Calculated properties

Crystal & Symmetry & Functional & ΔH_f [eV per atom] \\
\hline
TiCr₂Ge₆ & C222, no. 21 & SevenNet-l3i5 (machine-learned potential) & -0.13 \\